Computed values

crystal & space group & case & functional & remark & result \\
\hline
gaseous SnMe3I & - & name: iodotrimethyltin & B2GP-PLYP-D3(BJ)//ωB97X-D3(BJ) & not checked against measurements & vertical ionisation energy (VIE) 8.90 eV; adiabatic ionisation potential (AIP) 8.58 eV; adiabatic electron affinity 0.47 eV \\
gas-phase reaction InH2 → InH + H & - & - & ωB97M-V//PBE0-D3(BJ) & not checked against measurements & enthalpy of bond dissociation at 298 K 147.4 kJ mol⁻¹; free energy change ΔG for the reaction at 298 K, 1 bar 121 kJ mol⁻¹; free energy change ΔG for the reaction at 500 K, 1 bar 103 kJ mol⁻¹; free energy change ΔG for the reaction at 700 K, 1 bar 84 kJ mol⁻¹ \\
gas-phase ion-pair formation e⁻ + CuCp(NCMe) → Cu(NCMe)⁺ + Cp⁻ + e⁻ & - & NCMe: acetonitrile & PBE0-D3(BJ)//ωB97X-D3(BJ) & not checked against measurements & thermochemical threshold at 0 K 7.17 eV \\
H interstitial in 1:4:1 (In:Ga:Zn) amorphous In-Ga-Zn oxide & - & O-In2Ga1 sites, averaged & DFT (r2SCAN) & a learned potential made the glass; not checked against measurements & site energy relative to the O-site mean in charge state +1 -0.16 eV \\
amorphous Ga-Zn oxide (Ga:Zn = 1:2) & - & Zn atom (bonded to 4 O; 3.27 Å from the defect) at an O vacancy holding one H (charge -1; as H on metal; the missing O was bonded to 4 Zn; nearest metals Zn at 1.6 Å, Zn at 1.8 Å, Zn at 1.9 Å, Zn at 2.1 Å and Zn at 2.9 Å) & LAK on r²SCAN geometries & such values missed their lab check; a learned potential made the glass; it may ionize in a larger cell; metals trap two of the electrons, and in HSE06 such forms are almost never as stable as charge +1 & ⁶⁷Zn C_Q -7.9 MHz \\
the aqueous cleavage of the Ge-Si bond of GeF3-SiH3 (a cluster model of SiGe) by OH⁻ & - & 3 further explicit waters, etchant at 1 mol/L, associative path & DLPNO-CCSD(T)/CBS//B3LYP-D4 plus ωB97M-V/SMD solvation & this method missed its lab check & ΔGRC relative to isolated reactants (T = 25 °C) 34.5 kJ mol⁻¹; Gibbs free energy change for forming the intermediate adduct from the separated reactants at 25 °C -61.7 kJ mol⁻¹; Gibbs energy of the second transition state relative to the separated reactants (Ge-O forms, Ge-Si breaks and H transfer, 25 °C) 106.1 kJ/mol; ΔGPC relative to isolated reactants (T = 25 °C) -88.6 kJ mol⁻¹ \\
hydroxylated monoclinic HfO2(-111), with 2.3 terminal OH and 2.3 bridging OH per nm² & - & surface Hf atom (bonded to 7 O; 1.8 Å below the adsorbate-free surface's top heavy atom) beside reacted EtCOOH (split into C3H5O2 (on Hf) and H (on O)), coverage 0.76 per nm² & HSE06 ΔSCF on r²SCAN+rVV10 geometries & its lab check passed, but had no case like this; its calibration, in a metal, may not carry over; other products may be lower; less sure for a transition metal in a compound & Hf 4f7/2 BE (vs. E_vac of the adsorbate-free surface, one-point calibration to experiment) 21.49 eV \\
elementary step Al(CH2CHCH2)(CH3)* → Al(CH2CHCH2)* + CH3* on RhAl(110) with mixed Al/Rh termination & - & - & rev-vdW-DF2 & this method missed its lab check & forward activation barrier from the adsorbed reactant 0.98 eV \\
perovskite BaTiO3 with 1 Ba vacancy and 1 O vacancy in 8 formula units & - & lowest arrangement found, stress-free, space group Cm, pseudocubic axes a ≤ b ≤ c, single domain at 0 K and fixed strain & DFT (PBEsol) & the same calculation in r2SCAN+rVV10 missed its lab check; seems to include a switch that may be irreversible; the cell is polar, so this may be a frozen ferroelectric's response & large-signal permittivity along b over ±1 MV/cm 213; induced polarization along b at 1 MV/cm (stiffer sense) 13.19 μC cm⁻²; energy-storage density W at E = 1 MV/cm (E ∥ b, stiffer polarity) 3.66 J/cm³; P(1 MV/cm) − P(0) along the softer sense of b 24.35 μC cm⁻²; energy storage density at 1 MV/cm along b, in the softer direction 13.81 J/cm³ \\
alpha-tin(II) oxide & P4/nmm, no. 129 & Nb_Sn & DD-RSH-CAM & an unsure finite-size correction; less sure for a partly filled d or f shell; a charge may not be stable; the host's gap may be too wide; this method missed its lab check & E(+2/+1) - E_VBM 0.25 eV; E_CBM - E(+2/+1) 0.25 eV \\
bond scission in a free CH2SH molecule to form CH2 and SH & - & parent molecule: sulfanylmethyl radical & CCSD(T)//ωB97X-D3(BJ) & not checked against measurements & bond cleavage energy at 0 K 3.77 eV \\
pseudomorphic Al0.25Ga0.75N on GaN(0001) & - & Al atom (bonded to 4 N at 1.86 to 1.91 Å; 3.8 Å from the defect's centre; 1.6 Å into the Al0.25Ga0.75N from the interface at the Ga face (0001) of GaN) at interstitial H (charge -1; 2.3 Å into the Al0.25Ga0.75N from the interface at the Ga face (0001) of GaN) in a stack & PBEsol ΔSCF on HSE06 geometries & atoms' shifts narrowly missed their lab check; one small model of the interface; the alloy is an ordered stand-in; the frozen core made Al's shifts 12% off in test molecules & Al 2p BE shift vs. the same atom without the defect -0.48 eV; initial-state contribution to the Al 2p core-level shift relative to the same atom without the defect -0.48 eV; ΔEB^final(Al 2p), screening term only, vs. the same atom without the defect 0.00 eV \\
wurtzite Ga0.75Sc0.25N doped with 16.7% La on the cation sites & - & no applied stress, one SQS realization with cell contents Ga28Sc12La8N48, uniformly poled (one domain) & DFT (PBEsol) & not checked against measurements & elastic constant C11 197 GPa; elastic constant C12 118 GPa; elastic constant C13 108 GPa; elastic constant C33 195 GPa; elastic constant C44 52 GPa \\
CaAl4 & I4/mmm, no. 139 & C_i & RPBE + defect scattering theory & not checked against measurements; may depend on the cell's size & average residual resistivity per at.% over crystal directions, dilute limit 52.7 μΩ cm per at.% \\
an adatom of F on free-standing monolayer 1T-SnSe2 & - & - & r²SCAN+rVV10 with spin–orbit coupling & the same atoms are lower as another defect; such values missed their lab check & E(0/−1) - E_VBM 0.77 eV; E_CBM - E(0/−1) 0.31 eV; absolute (0/-1) transition level (vacuum level = 0) -5.52 eV \\
tellurium–platinum neutral-atom pair in isolation & - & lowest electronic state found, head-on collision, vs. center-of-mass energy & scalar-relativistic ωB97M-V & not checked against measurements; lacks spin-orbit coupling, which matters here & minimum interatomic separation R_min in a collision at 1 eV 1.905 Å; minimum interatomic separation R_min in a collision at 3 eV 1.844 Å; minimum interatomic separation R_min in a collision at 10 eV 1.706 Å; minimum interatomic separation R_min in a collision at 30 eV 1.518 Å; minimum interatomic separation R_min in a collision at 100 eV 1.268 Å \\
am-InGaZnO4 & - & In atom (bonded to 5 O; to 6 O without the defect; 2.72 Å from the defect) at interstitial H (charge +1; as a hydroxyl; nearest metals Ga at 2.4 Å, Zn at 2.5 Å, In at 2.7 Å, Ga at 2.8 Å and In at 3.1 Å) & LAK on r²SCAN geometries & such values missed their lab check, which had only other elements; a learned potential made the glass; the sign means little, as η is near 1 & ¹¹⁵In NMR quadrupolar coupling parameter C_Q -369 MHz \\
C15 Ir2Lu & - & r2SCAN-relaxed structure & DFT (r2SCAN) & - & product of bulk resistivity and electron mean free path, ρ₀λ, for constant mean free path 21.7 ×10⁻¹⁶ Ω m² \\
initially bare TiN(100), after replacing 5.6 N per nm² by 2 O each & - & removal of one surface atom as Ti(g), 0.71 nm² cell & r²SCAN+rVV10 & not checked against measurements; a rebuilt layer, which a real surface needn't reach; an upper bound & ΔE_removal at the most favorable site found, with any ligands drawn from the surface 7.54 eV \\
gas-phase reaction RuO4 + SiH(OSiH3)3 → RuH(O)3(OSi(OSiH3)3) & - & second reactant: a molecular model of a hydride; surface modeled: silica & PBE0-D3(BJ)//ωB97X-D3(BJ) & not checked against measurements & enthalpic barrier at 298 K from infinitely separated reactants along the singlet reaction path 116.4 kJ mol⁻¹ \\
LaPt & Cmcm & r2SCAN structure, axes a < c < b & DFT (PBEsol) & - & product of bulk resistivity and electron mean free path for current along a, with constant mean free path 11.7 ×10⁻¹⁶ Ω m²; b-axis ρ₀λ figure of merit in the constant-mean-free-path approximation 15.7 ×10⁻¹⁶ Ω m²; ρλ along the c axis at constant λ 8.70 ×10⁻¹⁶ Ω m²; resistivity-mean free path product ρλ in the constant-λ approximation (from the orientationally averaged conductivity) 11.4 ×10⁻¹⁶ Ω m² \\
gas-phase reaction Hf(CH3O)(MeCp)2(CH3) + cyclo[NHSiH2NHSiH2] → Hf(NHSiH2NHSiH2OCH3)(MeCp)2(CH3) & - & second reactant: a molecular model of a silazane ring of two Si; surface modeled: silicon nitride & ωB97M-V//ωB97X-D3(BJ) & not checked against measurements; a structure keeps a stray imaginary mode & enthalpy change at 298 K from the separated reactants to the singlet activated complex of step 2 of 2 -68.2 kJ mol⁻¹ \\
dehydrated amorphous SiO2 with strained, exposed Si sites and 1.4 free OH/nm² & - & C atom (in C3H7Cl2Si; bonded to 2 H and 2 C) of reacted Si(nPr)Cl3 (split into C3H7Cl2Si (on O) and Cl (on Si)), θ = 0.69 nm⁻² & r²SCAN ΔSCF on r²SCAN+rVV10 geometries & its lab check passed, but had no case like this; one small patch, and a learned potential made the glass; the surface is metastable, as it has a lower form; other products may be lower & C 1s BE (vs. E_vac of the adsorbate-free surface, one-point calibration to experiment) 290.63 eV \\
molybdenite (moly disulfide) & P63/mmc, no. 194 & F_S & hybrid DFT (HSE06) & this method missed its lab check & E(+1/0) - E_VBM 0.51 eV; E_CBM - E(+1/0) 0.94 eV \\
O-site F dopant in amorphous InGaZnO (In/Ga/Zn = 10/1/1) & - & O site originally coordinated by two Ga (1.86, 1.87 Å) and one Zn (1.97 Å), Fermi level at the CBM, referenced to ½F2 and ½O2 & DD-PBE0 & a learned potential made the glass; not checked against measurements; one site in one model & defect formation energy E^f[X^q] for q = +1 -1.14 eV \\
near-interface oxygen vacancy in a-Al2O3/a-InGaZnO4 & - & mixed In/Zn coordination (2 In, 2 Zn), 6.4 Å inside a-InGaZnO4 from interface 1 & hybrid DFT (HSE06) & one site in one model; a metastable level; the glass itself may hold the carrier; this method missed its lab check & Et − Ev (+1/0), a-InGaZnO4 2.41 eV; trap depth below the conduction band of amorphous InGaZnO4, +1/0 transition 0.21 eV; Et − Ev (+1/0), a-Al2O3 1.96 eV; trap depth below the conduction band of amorphous Al2O3, +1/0 transition 3.48 eV \\
5-atom Al nucleus on a Mo(110) substrate & - & no chemical reaction with the support & RPBE & the same calculation in r2SCAN+rVV10 missed its lab check & energy of the heaped or upright form less the flat-lying form 0.75 eV \\
LaF3(0001) surface & - & reaction La* + 3 F* + 3 Ga(NMe2)3(g) → La vacancy + La(NMe2)3(g) + 3 GaF(NMe2)2(g) at a top La atom (originally bonded to 9 F), surface area of 1.33 nm² per cell & HSE06-D3(BJ)//r²SCAN+rVV10 & r2SCAN+rVV10 missed its lab check on which materials etch & overall reaction energy, normalised to the number of atoms removed 8.17 eV \\
amorphous InGaZnO_x (In/Ga/Zn molar ratio 3/1/1) & - & O atom (bonded to 2 In and 2 Zn; 3.45 Å from the defect) at interstitial H (charge -1; as a hydroxyl; nearest metals In at 2.5 Å, In at 2.6 Å, In at 2.7 Å, Zn at 2.8 Å and In at 2.8 Å) & HSE06 on r²SCAN geometries & such values missed their lab check; a learned potential made the glass; metals trap two of the electrons, and in HSE06 such forms are almost never as stable as charge +1; includes a lasting rearrangement of the glass & ¹⁷O quadrupolar coupling constant C_Q 3.04 MHz \\
clean (0001) facet of Ru & - & reaction Hf(OtBu)4 → Hf(OtBu)3* + OtBu* (Hf(OtBu)4 = tetrakis(tert-butoxo)hafnium) at a full inhibitor layer of trimethoxy(propyl)silane (bound by Si(nPr)(OMe)3 → SiC6H15O3* + ½ H2; 1.9 per nm²), less one molecule per cell,, A = 1.57 nm² per cell & r²SCAN+rVV10 & - & reacting Hf-O distance at the transition state 3.44 Å; reacting Hf-Ru distance at the transition state 2.97 Å; reacting O-Ru distance at the transition state 2.05 Å \\
aluminum(III) oxide & R-3c, no. 167 & corundum phase, under uniaxial tensile stress in the [0001] direction & DFT (r2SCAN) & past the first instability in r2SCAN & deformation energy ΔE at 15% strain in tension 249.0 meV atom⁻¹; deformation energy ΔE at 17.5% strain in tension 329.7 meV atom⁻¹; deformation energy ΔE at 20% strain in tension 415.6 meV atom⁻¹; deformation energy ΔE at 21.2% strain in tension 458.5 meV atom⁻¹; deformation energy ΔE at 22.5% strain in tension 499.8 meV atom⁻¹ \\
a-InGaO (In:Ga = 1:1) & - & 11 O atoms (those within 4 Å of the defect) at an O vacancy (charge +2; the missing O was bonded to 1 In and 3 Ga; nearest metals In at 2.0 Å, Ga at 2.3 Å, Ga at 2.5 Å, Ga at 2.6 Å and Ga at 2.9 Å) & DFT (r2SCAN) & not checked against measurements; a learned potential made the glass; without the cell's charged background, about 0.2 eV higher per unit of positive charge & mean initial-state ΔEB(O 1s) relative to the same atoms with no defect 0.09 eV \\